clean (110) facet of W, reaction Hf(MeCp)2Me(OMe) → Hf(MeCp)2(OMe)* + Me* (Hf(MeCp)2Me(OMe) = methoxo(methyl)bis(methylcyclopentadienyl)hafnium) at a full inhibitor layer of butanethiol (bound by BuSH → C4H9S* + ½ H2; 6.1 per nm²), 1.48 nm² cell, gas at 10 Pa by transition-state theory on r2SCAN+rVV10 (remark: not checked against measurements; from a constrained structure, not a true saddle; the final products' energy is unknown; with estimated vibrations) -> log10 of the net rate per site in s⁻¹, ignoring competing reactions (150 °C) -89.1, log10 of the net rate per site in s⁻¹, ignoring competing reactions (250 °C) -73.1, log10 of the net rate per site in s⁻¹, ignoring competing reactions (350 °C) -62.2
bare Cu(111), full inhibitor layer of diethyl disulfide (bound by Et2S2 → 2 C2H5S*), 1.48 nm² cell, 2.7 molecules per nm² by RPBE//r2SCAN+rVV10 (remark: r2SCAN+rVV10 missed its lab check on layers' densities and losses) -> mean reaction energy per molecule -0.56 eV
clean (0001) facet of Ru, reaction C7H18NSi* → CH2* + C6H16NSi* at a full inhibitor layer of (diethylamino)trimethylsilane (bound by SiMe3(NEt2) → SiC7H18N* + ½ H2; 1.9 per nm²), 1.57 nm² cell by transition-state theory on r2SCAN+rVV10 (remark: this method missed its lab check on layers' densities and losses; with estimated vibrations) -> Arrhenius activation energy of the forward reaction (250 °C) 0.24 eV, log10 of the prefactor of the forward reaction in s⁻¹ (250 °C) 12.9, log10 of the rate constant of the forward reaction in s⁻¹ (250 °C) 10.6, log10 of the forward rate per site in s⁻¹, ignoring the reverse reaction (250 °C) 10.6
a-HfO₂ with an OH site density of 6.7 sites/nm², reaction GaCl3 → GaCl2* + Cl* at a full inhibitor layer of aniline (bound by aniline + OH* → C6H6N* + H2O; 4.2 per nm²), 1.19 nm² cell, gas at 10 Pa by transition-state theory on optB88-vdW//r2SCAN+rVV10 (remark: not checked against measurements; from a constrained structure, not a true saddle; one patch of a glass that a learned potential made; the constraint may raise the top; with estimated vibrations) -> log10 of the rate constant of the reaction from the adsorbed state in s⁻¹ (250 °C) 1.7
bare TiN(100) surface, tricarbonyl(trimethylenemethane)ruthenium adsorbed on a full inhibitor layer of 1,2-ethanedithiol (bound by ethanedithiol → C2H5S2* + ½ H2; 3.4 per nm²), less one molecule per cell,, 1.78 nm² cell by transition-state theory on r2SCAN+rVV10 (remark: not checked against measurements; the reference layer relaxed to a lower form; with estimated vibrations) -> Arrhenius activation energy of molecular desorption (250 °C) 0.91 eV, log10 of the prefactor of molecular desorption in s⁻¹ (250 °C) 19.3, log10 of the rate constant of molecular desorption in s⁻¹ (150 °C) 8.5, log10 of the rate constant of molecular desorption in s⁻¹ (250 °C) 10.6, log10 of the rate constant of molecular desorption in s⁻¹ (350 °C) 12.0
a-SiO₂ with an OH site density of 4.1 sites/nm², reaction C6H15Si* + H2 → C6H16Si + H* at a full inhibitor layer of butyl(dimethylamino)dimethylsilane (bound by SiMe2(nBu)(NMe2) + H* → SiC6H15* + C2H7N; 2.1 per nm²), 1.45 nm² cell by ωB97M-V//r2SCAN+rVV10 (remark: r2SCAN+rVV10 missed its lab check on layers' densities and losses; one patch of a glass that a learned potential made; the slab has a lower form) -> activation barrier (from the adsorbed state) 2.69 eV, transition-state energy (relative to the separated reactants) 2.62 eV, reaction energy (from the separated reactants to the adsorbed products) 1.24 eV, reaction energy (from the separated reactants to the separated products) 1.81 eV, desorption energy of the gaseous product 0.57 eV